{"formula": "Ag₃Mn₂Sb₃O₁₂", "sg": "No. 146", "xc": "r²SCAN+U", "remark": "the magnetic order is undecided", "magnetic moment per atom [μ_B/atom]": 0.10}